First-principles data

When Ba5Co4MnO14 in P21 is calculated with r²SCAN+U, the saturation magnetic polarisation J_s is 0.25 T.

We ran r2SCAN on K2BaNpF8 in I-4m2 and found that its saturation magnetic polarisation J_s is 0.17 T.

When V4O3F5 in Cm is calculated with r²SCAN+U, the saturation magnetic polarisation J_s is 0.77 T.

When Ag4Cu2F9 in C2/c is calculated with r2SCAN, the saturation magnetic polarisation J_s is 0.17 T and the spin polarisation at the Fermi level is -100 %.

We ran r2SCAN on GaMn₂Ni₉ in P4/mmm and found that its saturation magnetic polarisation J_s is 1.04 T and its spin polarisation at the Fermi level is -24 %.

We ran r²SCAN+U on GaCrAsO6 in P42nm and found that its saturation magnetic polarisation J_s is 0.27 T.

When MoNiPt₆ in C2/m is calculated with r2SCAN, the saturation magnetic polarisation J_s is 0.15 T and the spin polarisation at the Fermi level is -4 %.

When CoCu₂La₄ in C2/m is calculated with r2SCAN, the saturation magnetic polarisation J_s is 0.014 T and the spin polarisation at the Fermi level is 22 %.

When CaF₆Nb in C2 is calculated with r2SCAN, the saturation magnetic polarisation J_s is 0.094 T.

When CeCo9Ge4 in I4/mcm is calculated with r2SCAN, the saturation magnetic polarisation J_s is 0.88 T and the spin polarisation at the Fermi level is 3 %.

When CuFeGa₂Pt₄ in P4/mmm is calculated with r2SCAN, the saturation magnetic polarisation J_s is 0.36 T and the spin polarisation at the Fermi level is -24 %.

We ran r2SCAN on full-Heusler GeRu₂V and found that its saturation magnetic polarisation J_s is 0.22 T and its spin polarisation at the Fermi level is 98 %.

When I₆LiNa₂Np in R3 is calculated with r²SCAN+U, the saturation magnetic polarisation J_s is 0.12 T.

When Ba₆FIn₂N in Fm3̄m is calculated with r²SCAN+rVV10, the saturation magnetic polarisation J_s is 0.060 T and the spin polarisation at the Fermi level is -51 %.

We ran r2SCAN on VNi14Ga in P4/mmm and found that its saturation magnetic polarisation J_s is 0.44 T and its spin polarisation at the Fermi level is -74 %.

When LiO₇P₂W in P2₁ is calculated with r²SCAN+U, the saturation magnetic polarisation J_s is 0.25 T.

We ran r2SCAN on Ca₃Na₂PuS₆ in C2/m and found that its saturation magnetic polarisation J_s is 0.17 T.

When Ba₂CrNpO₆ in Fm3̄m is calculated with r²SCAN+U, the saturation magnetic polarisation J_s is 0.082 T.

We ran r2SCAN on F₁₂Na₃Pd₅ in C2/m and found that its saturation magnetic polarisation J_s is 0.12 T and its spin polarisation at the Fermi level is -100 %.

We ran r2SCAN on VMnSi4 in C2/m and found that its saturation magnetic polarisation J_s is 0.11 T and its spin polarisation at the Fermi level is -9 %.

We ran r²SCAN+U on Ca3Cr2(SeO3)6 in R-3c and found that its saturation magnetic polarisation J_s is 0.17 T.

When AuYZr in P2₁/m is calculated with r2SCAN, the saturation magnetic polarisation J_s is 0.056 T and the spin polarisation at the Fermi level is 6 %.

We ran r2SCAN on Yb2Te4O11 in C2/c and found that its saturation magnetic polarisation J_s is 0.096 T.

We ran r2SCAN on MnZr₅ in P4/mmm and found that its saturation magnetic polarisation J_s is 0.30 T and its spin polarisation at the Fermi level is -24 %.

When La₃O₁₂Ti₄ in Pnma is calculated with r²SCAN+U, the saturation magnetic polarisation J_s is 0.050 T.

When Al₂CeEuO₆ in Imm2 is calculated with r2SCAN, the saturation magnetic polarisation J_s is 0.64 T and the spin polarisation at the Fermi level is -10 %.

We ran r2SCAN on CaIrO₆Y in P3̄1c and found that its saturation magnetic polarisation J_s is 0.19 T and its spin polarisation at the Fermi level is 100 %.

We ran r²SCAN+U on MgO₁₃P₃V₃ in P2₁ and found that its saturation magnetic polarisation J_s is 0.29 T.

We ran r2SCAN on Sr2HfIrO6 in Fm-3m and found that its saturation magnetic polarisation J_s is 0.089 T and its spin polarisation at the Fermi level is -98 %.

When CrFe4Ir in F-43m is calculated with r2SCAN, the saturation magnetic polarisation J_s is 1.16 T and the spin polarisation at the Fermi level is -45 %.

When Cu₂RuZr₃ in P4/mmm is calculated with r2SCAN, the saturation magnetic polarisation J_s is 0.12 T and the spin polarisation at the Fermi level is -18 %.

When Fe₄PtZr in F4̄3m is calculated with r2SCAN, the saturation magnetic polarisation J_s is 1.38 T and the spin polarisation at the Fermi level is -63 %.